Calculations on AuBi2 (Fm-3m) with r2SCAN+rVV10 yield a mean atomic volume of 28.4 Å3/atom.

Calculations on MgInSn2 (Cmcm) with r²SCAN yield a mean atomic volume of 26.6 Å3/atom.

Calculations on KBiZnTe3 (P2_1/m) with r2SCAN+rVV10 yield a mean atomic volume of 34.8 Å3/atom.

Calculations on Ca7Cd3N2 (Cmmm) with r²SCAN yield a mean atomic volume of 24.7 Å3/atom.